Relaxed structures from a DFT study of the etch step *TaO + *F → TaOF(g) (the Ta is an adatom, and takes F from the terrace) on Ta(110) with 0.8 F per nm² on its terrace

They can include metastable forms and reference structures, such as a clean host or a free molecule. Learned potentials proposed many of the starting structures, and made any amorphous part.

A slab (1 F, 1 O and 65 Ta atoms), relaxed in r2SCAN+rVV10 with the first 32 atoms held:
67
Lattice="11.4097 0 0 -3.8032 10.7572 0 0 0 22.5" pbc="T T F"
Ta 0.951 1.345 6
Ta 3.803 1.345 6
Ta 6.656 1.345 6
Ta 9.508 1.345 6
Ta 0 4.034 6
Ta 2.852 4.034 6
Ta 5.705 4.034 6
Ta 8.557 4.034 6
Ta -0.951 6.723 6
Ta 1.902 6.723 6
Ta 4.754 6.723 6
Ta 7.606 6.723 6
Ta -1.902 9.412 6
Ta 0.951 9.412 6
Ta 3.803 9.412 6
Ta 6.656 9.412 6
Ta 0 0 8.329
Ta 2.852 0 8.329
Ta 5.705 0 8.329
Ta 8.557 0 8.329
Ta -0.951 2.689 8.329
Ta 1.902 2.689 8.329
Ta 4.754 2.689 8.329
Ta 7.606 2.689 8.329
Ta -1.902 5.379 8.329
Ta 0.951 5.379 8.329
Ta 3.803 5.379 8.329
Ta 6.656 5.379 8.329
Ta -2.852 8.068 8.329
Ta 0 8.068 8.329
Ta 2.852 8.068 8.329
Ta 5.705 8.068 8.329
Ta 0.945 1.346 10.634
Ta 3.809 1.343 10.629
Ta 6.662 1.346 10.641
Ta 2.849 4.005 10.611
Ta 4.752 6.73 10.591
Ta -1.91 9.403 10.64
Ta 3.788 9.434 10.636
Ta 6.653 9.417 10.645
Ta 9.505 1.345 10.656
Ta 0.013 4.048 10.675
Ta 5.721 4.024 10.653
Ta 8.576 4.037 10.688
Ta -0.952 6.717 10.651
Ta 1.893 6.726 10.657
Ta 7.607 6.714 10.665
Ta 0.936 9.427 10.661
Ta 3.83 5.25 12.79
Ta 0.01 0.011 12.904
Ta 2.826 0.02 12.878
Ta 8.503 0.021 12.914
Ta 5.658 0.055 12.903
Ta 4.792 2.639 12.895
Ta -0.875 2.655 12.861
Ta 1.921 2.668 12.892
Ta 7.638 2.652 12.944
Ta -0.126 8.099 12.86
Ta 2.789 8.103 12.924
Ta 5.672 8.121 12.894
Ta 8.525 8.06 12.91
Ta -1.832 5.392 12.97
Ta 1.048 5.448 13.034
Ta 6.608 5.432 12.997
O 2.657 6.457 14.246
F 8.078 4.387 14.292
Ta 4.6 6.7 14.793

A slab (1 F, 1 O and 65 Ta atoms), relaxed in r2SCAN+rVV10 with the first 32 atoms held:
67
Lattice="11.4097 0 0 -3.8032 10.7572 0 0 0 22.5" pbc="T T F"
Ta 0.951 1.345 6
Ta 3.803 1.345 6
Ta 6.656 1.345 6
Ta 9.508 1.345 6
Ta 0 4.034 6
Ta 2.852 4.034 6
Ta 5.705 4.034 6
Ta 8.557 4.034 6
Ta -0.951 6.723 6
Ta 1.902 6.723 6
Ta 4.754 6.723 6
Ta 7.606 6.723 6
Ta -1.902 9.412 6
Ta 0.951 9.412 6
Ta 3.803 9.412 6
Ta 6.656 9.412 6
Ta 0 0 8.329
Ta 2.852 0 8.329
Ta 5.705 0 8.329
Ta 8.557 0 8.329
Ta -0.951 2.689 8.329
Ta 1.902 2.689 8.329
Ta 4.754 2.689 8.329
Ta 7.606 2.689 8.329
Ta -1.902 5.379 8.329
Ta 0.951 5.379 8.329
Ta 3.803 5.379 8.329
Ta 6.656 5.379 8.329
Ta -2.852 8.068 8.329
Ta 0 8.068 8.329
Ta 2.852 8.068 8.329
Ta 5.705 8.068 8.329
Ta 0.943 1.343 10.637
Ta 3.799 1.347 10.648
Ta 6.66 1.349 10.646
Ta 2.855 4.007 10.614
Ta 4.763 6.723 10.592
Ta 0.933 9.431 10.643
Ta 3.79 9.435 10.631
Ta 6.658 9.415 10.642
Ta 9.51 1.334 10.662
Ta 0.025 4.039 10.679
Ta 5.735 4.029 10.654
Ta 8.592 4.021 10.66
Ta -0.943 6.707 10.654
Ta 1.899 6.724 10.653
Ta 7.618 6.712 10.68
Ta -1.92 9.402 10.653
Ta 3.859 5.25 12.796
Ta -0.092 8.12 12.826
Ta 2.794 0.01 12.888
Ta 5.626 0.041 12.903
Ta 11.398 0 12.916
Ta 7.698 2.642 12.889
Ta -0.891 2.675 12.907
Ta 1.936 2.656 12.888
Ta 4.833 2.662 12.913
Ta -1.748 5.305 12.922
Ta 2.802 8.102 12.917
Ta 5.671 8.129 12.88
Ta 4.665 10.755 12.916
Ta 1.078 5.432 13.025
Ta 6.652 5.377 12.995
Ta 8.535 8.046 12.984
O 2.692 6.475 14.248
F 8.335 6.307 14.309
Ta 4.613 6.706 14.803

A slab (1 F, 1 O and 65 Ta atoms), relaxed in r2SCAN+rVV10 with the first 32 atoms held:
67
Lattice="11.4097 0 0 -3.8032 10.7572 0 0 0 22.5" pbc="T T F"
Ta 0.951 1.345 6
Ta 3.803 1.345 6
Ta 6.656 1.345 6
Ta 9.508 1.345 6
Ta 0 4.034 6
Ta 2.852 4.034 6
Ta 5.705 4.034 6
Ta 8.557 4.034 6
Ta -0.951 6.723 6
Ta 1.902 6.723 6
Ta 4.754 6.723 6
Ta 7.606 6.723 6
Ta -1.902 9.412 6
Ta 0.951 9.412 6
Ta 3.803 9.412 6
Ta 6.656 9.412 6
Ta 0 0 8.329
Ta 2.852 0 8.329
Ta 5.705 0 8.329
Ta 8.557 0 8.329
Ta -0.951 2.689 8.329
Ta 1.902 2.689 8.329
Ta 4.754 2.689 8.329
Ta 7.606 2.689 8.329
Ta -1.902 5.379 8.329
Ta 0.951 5.379 8.329
Ta 3.803 5.379 8.329
Ta 6.656 5.379 8.329
Ta -2.852 8.068 8.329
Ta 0 8.068 8.329
Ta 2.852 8.068 8.329
Ta 5.705 8.068 8.329
Ta 3.804 1.305 10.602
Ta 5.705 4.026 10.589
Ta 4.74 6.743 10.634
Ta 7.608 6.727 10.645
Ta -1.904 9.414 10.635
Ta 0.957 9.419 10.645
Ta 6.682 1.326 10.668
Ta 9.548 1.334 10.662
Ta 0.972 1.357 10.674
Ta -0.004 4.029 10.652
Ta 2.846 4.032 10.656
Ta 8.554 4.012 10.667
Ta -0.964 6.717 10.657
Ta 1.883 6.74 10.652
Ta 3.823 9.407 10.652
Ta 6.67 9.404 10.658
Ta 4.764 2.561 12.775
Ta -0.851 2.66 12.903
Ta 9.468 5.321 12.928
Ta 0.827 5.433 12.861
Ta 3.741 5.418 12.911
Ta 6.639 5.398 12.871
Ta 5.677 8.045 12.92
Ta -2.821 8.07 12.907
Ta -0.025 8.114 12.883
Ta 2.799 8.094 12.886
Ta -3.734 10.737 12.902
Ta -0.921 10.748 12.901
Ta 4.916 10.668 12.9
Ta 7.6 2.692 13.01
Ta 2.006 2.769 13.027
Ta 1.963 10.725 12.969
O 3.633 3.775 14.241
F 7.338 0.791 14.3
Ta 5.559 4.057 14.785

A slab (1 F, 1 O and 65 Ta atoms, net moment 0.4 μB), relaxed in r2SCAN+rVV10 with the first 32 atoms held:
67
Lattice="11.4097 0 0 -3.8032 10.7572 0 0 0 22.5" pbc="T T F"
Ta 0.951 1.345 6
Ta 3.803 1.345 6
Ta 6.656 1.345 6
Ta 9.508 1.345 6
Ta 0 4.034 6
Ta 2.852 4.034 6
Ta 5.705 4.034 6
Ta 8.557 4.034 6
Ta -0.951 6.723 6
Ta 1.902 6.723 6
Ta 4.754 6.723 6
Ta 7.606 6.723 6
Ta -1.902 9.412 6
Ta 0.951 9.412 6
Ta 3.803 9.412 6
Ta 6.656 9.412 6
Ta 0 0 8.329
Ta 2.852 0 8.329
Ta 5.705 0 8.329
Ta 8.557 0 8.329
Ta -0.951 2.689 8.329
Ta 1.902 2.689 8.329
Ta 4.754 2.689 8.329
Ta 7.606 2.689 8.329
Ta -1.902 5.379 8.329
Ta 0.951 5.379 8.329
Ta 3.803 5.379 8.329
Ta 6.656 5.379 8.329
Ta -2.852 8.068 8.329
Ta 0 8.068 8.329
Ta 2.852 8.068 8.329
Ta 5.705 8.068 8.329
Ta 0.946 1.346 10.632
Ta 3.81 1.339 10.628
Ta 6.662 1.343 10.641
Ta 2.848 3.998 10.605
Ta 4.754 6.727 10.592
Ta -1.907 9.402 10.639
Ta 3.791 9.433 10.639
Ta 6.659 9.423 10.636
Ta 9.505 1.347 10.657
Ta 0.01 4.048 10.677
Ta 5.721 4.024 10.655
Ta 8.575 4.038 10.688
Ta -0.952 6.717 10.651
Ta 1.896 6.724 10.658
Ta 7.605 6.715 10.669
Ta 0.939 9.424 10.661
Ta 3.828 5.24 12.782
Ta 0.013 0.012 12.901
Ta 2.829 0.016 12.88
Ta 8.504 0.024 12.917
Ta 5.661 0.05 12.904
Ta 4.792 2.633 12.893
Ta 7.637 2.65 12.943
Ta -0.873 2.657 12.866
Ta 1.923 2.664 12.89
Ta -0.119 8.094 12.86
Ta 2.797 8.09 12.935
Ta 5.682 8.133 12.876
Ta 8.535 8.062 12.907
Ta -1.835 5.391 12.97
Ta 1.054 5.446 13.036
Ta 6.596 5.432 13.019
O 2.67 6.436 14.23
F 8.083 4.381 14.291
Ta 4.642 6.717 14.788

A molecule (1 F, 1 O and 1 Ta atoms), relaxed in r2SCAN+rVV10:
3
pbc="F F F"
Ta 0.24 -0.241 -0.586
O -1.411 -0.327 -0.208
F 1.171 0.568 0.793

A slab (1 F, 1 O and 65 Ta atoms), relaxed in r2SCAN+rVV10 with the first 32 atoms held:
67
Lattice="11.4097 0 0 -3.8032 10.7572 0 0 0 22.5" pbc="T T F"
Ta 0.951 1.345 6
Ta 3.803 1.345 6
Ta 6.656 1.345 6
Ta 9.508 1.345 6
Ta 0 4.034 6
Ta 2.852 4.034 6
Ta 5.705 4.034 6
Ta 8.557 4.034 6
Ta -0.951 6.723 6
Ta 1.902 6.723 6
Ta 4.754 6.723 6
Ta 7.606 6.723 6
Ta -1.902 9.412 6
Ta 0.951 9.412 6
Ta 3.803 9.412 6
Ta 6.656 9.412 6
Ta 0 0 8.329
Ta 2.852 0 8.329
Ta 5.705 0 8.329
Ta 8.557 0 8.329
Ta -0.951 2.689 8.329
Ta 1.902 2.689 8.329
Ta 4.754 2.689 8.329
Ta 7.606 2.689 8.329
Ta -1.902 5.379 8.329
Ta 0.951 5.379 8.329
Ta 3.803 5.379 8.329
Ta 6.656 5.379 8.329
Ta -2.852 8.068 8.329
Ta 0 8.068 8.329
Ta 2.852 8.068 8.329
Ta 5.705 8.068 8.329
Ta 9.514 1.336 10.639
Ta -0.038 4.015 10.593
Ta 8.554 4.034 10.638
Ta 1.898 6.737 10.592
Ta 4.768 6.726 10.636
Ta 7.598 6.725 10.644
Ta 3.807 9.419 10.636
Ta 3.803 1.349 10.652
Ta 6.652 1.335 10.651
Ta 0.964 1.358 10.679
Ta 2.846 4.037 10.664
Ta 5.718 4.03 10.654
Ta -0.972 6.745 10.664
Ta -1.905 9.43 10.669
Ta 0.931 9.41 10.671
Ta 6.66 9.414 10.656
Ta 0.792 5.374 12.76
Ta 11.39 0.035 12.898
Ta 2.817 0.084 12.911
Ta 4.839 2.614 12.86
Ta 7.65 2.664 12.891
Ta 10.455 2.688 12.888
Ta 6.706 5.329 12.911
Ta 3.819 5.371 12.939
Ta 9.428 5.416 12.894
Ta 5.715 8.013 12.911
Ta 2.892 8.059 12.886
Ta 8.495 8.109 12.89
Ta 1.881 10.73 12.903
Ta 4.775 10.75 12.905
Ta 1.924 2.837 13.039
Ta -0.061 8.113 13.14
O 2.328 4.728 14.253
Ta 1.768 6.604 14.833
F 0.292 7.845 15.311

A slab (1 F, 1 O and 65 Ta atoms), relaxed in r2SCAN+rVV10 with the first 32 atoms held:
67
Lattice="11.4097 0 0 -3.8032 10.7572 0 0 0 22.5" pbc="T T F"
Ta 0.951 1.345 6
Ta 3.803 1.345 6
Ta 6.656 1.345 6
Ta 9.508 1.345 6
Ta 0 4.034 6
Ta 2.852 4.034 6
Ta 5.705 4.034 6
Ta 8.557 4.034 6
Ta -0.951 6.723 6
Ta 1.902 6.723 6
Ta 4.754 6.723 6
Ta 7.606 6.723 6
Ta -1.902 9.412 6
Ta 0.951 9.412 6
Ta 3.803 9.412 6
Ta 6.656 9.412 6
Ta 0 0 8.329
Ta 2.852 0 8.329
Ta 5.705 0 8.329
Ta 8.557 0 8.329
Ta -0.951 2.689 8.329
Ta 1.902 2.689 8.329
Ta 4.754 2.689 8.329
Ta 7.606 2.689 8.329
Ta -1.902 5.379 8.329
Ta 0.951 5.379 8.329
Ta 3.803 5.379 8.329
Ta 6.656 5.379 8.329
Ta -2.852 8.068 8.329
Ta 0 8.068 8.329
Ta 2.852 8.068 8.329
Ta 5.705 8.068 8.329
Ta 0.946 1.344 10.642
Ta 3.777 1.326 10.616
Ta 5.697 4.025 10.642
Ta 8.578 4.028 10.644
Ta 7.629 6.756 10.584
Ta -1.905 9.405 10.64
Ta 0.957 9.406 10.644
Ta 6.645 9.417 10.645
Ta 9.511 1.347 10.655
Ta 6.656 1.353 10.699
Ta 0.005 4.031 10.653
Ta 2.848 4.027 10.66
Ta -0.943 6.711 10.655
Ta 1.895 6.723 10.652
Ta 4.745 6.727 10.66
Ta 3.798 9.418 10.656
Ta 6.764 5.545 12.782
Ta 2.821 0.006 12.885
Ta -0.912 2.639 12.905
Ta 4.64 2.634 12.892
Ta 1.861 2.722 12.907
Ta -1.854 5.305 12.921
Ta 0.906 5.42 12.904
Ta -2.851 8.077 12.913
Ta -0.002 8.087 12.887
Ta 2.819 8.07 12.894
Ta 5.675 8.095 12.923
Ta -3.773 10.725 12.889
Ta 1.938 10.677 12.902
Ta 4.809 10.737 12.885
Ta 7.626 2.739 13.006
Ta 3.84 5.309 12.976
O 6.102 2.586 14.439
Ta 5.791 4.415 14.951
F 5.618 5.368 16.561

A slab (1 F, 1 O and 65 Ta atoms), relaxed in r2SCAN+rVV10 with the first 32 atoms held:
67
Lattice="11.4097 0 0 -3.8032 10.7572 0 0 0 22.5" pbc="T T F"
Ta 0.951 1.345 6
Ta 3.803 1.345 6
Ta 6.656 1.345 6
Ta 9.508 1.345 6
Ta 0 4.034 6
Ta 2.852 4.034 6
Ta 5.705 4.034 6
Ta 8.557 4.034 6
Ta -0.951 6.723 6
Ta 1.902 6.723 6
Ta 4.754 6.723 6
Ta 7.606 6.723 6
Ta -1.902 9.412 6
Ta 0.951 9.412 6
Ta 3.803 9.412 6
Ta 6.656 9.412 6
Ta 0 0 8.329
Ta 2.852 0 8.329
Ta 5.705 0 8.329
Ta 8.557 0 8.329
Ta -0.951 2.689 8.329
Ta 1.902 2.689 8.329
Ta 4.754 2.689 8.329
Ta 7.606 2.689 8.329
Ta -1.902 5.379 8.329
Ta 0.951 5.379 8.329
Ta 3.803 5.379 8.329
Ta 6.656 5.379 8.329
Ta -2.852 8.068 8.329
Ta 0 8.068 8.329
Ta 2.852 8.068 8.329
Ta 5.705 8.068 8.329
Ta 0.958 1.338 10.644
Ta 6.646 1.349 10.646
Ta 9.506 1.337 10.64
Ta -0.026 4.014 10.614
Ta 8.553 4.032 10.641
Ta 1.894 6.713 10.642
Ta 4.776 6.717 10.645
Ta 3.826 9.444 10.585
Ta 3.799 1.35 10.656
Ta 2.853 4.041 10.7
Ta 5.709 4.036 10.655
Ta -0.955 6.714 10.66
Ta 7.612 6.721 10.652
Ta -1.908 9.412 10.652
Ta 0.943 9.416 10.66
Ta 6.665 9.401 10.655
Ta 2.96 8.231 12.784
Ta -0.002 0.017 12.889
Ta 2.82 0.001 12.894
Ta 5.676 0.023 12.925
Ta 8.561 0.007 12.91
Ta 1.937 2.609 12.906
Ta 4.811 2.668 12.884
Ta 7.639 2.657 12.89
Ta 10.429 2.696 12.886
Ta 0.834 5.321 12.889
Ta 6.695 5.329 12.905
Ta 9.465 5.409 12.907
Ta 5.756 7.998 12.921
Ta 8.512 8.108 12.903
Ta 3.823 5.425 13.005
Ta 0.038 7.998 12.976
O 2.298 5.263 14.434
Ta 1.985 7.092 14.951
F 1.81 8.036 16.566
